crystal & system & theory & remark & result \\
\hline
amorphous multicomponent oxide with In, Ga and Zn cations in a mole ratio of 4:1:1 & In atom (bonded to 6 O at 2.05 to 2.38 Å), defect-free, quenched sample 4 & HSE06 on r2SCAN geometries & such values missed their lab check, which had only other elements; a learned potential made the glass; the sign means little, as η is near 1 & quadrupole coupling C_Q of ¹¹⁵In -159 MHz \\
amorphous InGaZnO4 & In atom (bonded to 5 O; to 6 O without the defect; 2.35 Å from the defect) at an O vacancy holding one H (charge +1; as H on metal; the missing O was bonded to 1 In, 2 Ga and 1 Zn; nearest metals Ga at 1.9 Å, Zn at 2.1 Å, In at 2.3 Å, Ga at 2.5 Å and Ga at 2.9 Å) & r2SCAN & such values missed their lab check, which had only other elements; a learned potential made the glass & quadrupole coupling C_Q of ¹¹⁵In 328 MHz; field-gradient asymmetry η 0.20 \\
amorphous multicomponent oxide with In, Ga and Zn cations in a mole ratio of 3:1:2 & In atom (bonded to 5 O at 2.07 to 2.23 Å) (the higher in coupling of 2 such), defect-free, quenched sample 2 & LAK on r2SCAN geometries & such values missed their lab check, which had only other elements; a learned potential made the glass & quadrupole coupling C_Q of ¹¹⁵In 326 MHz \\
amorphous In$_2$O$_3$ & In atom (bonded to 6 O at 2.09 to 2.52 Å), defect-free, quenched sample 2 & r2SCAN with semicore states & such values missed their lab check, which had only other elements; a learned potential made the glass & quadrupole coupling C_Q of ¹¹⁵In 353 MHz \\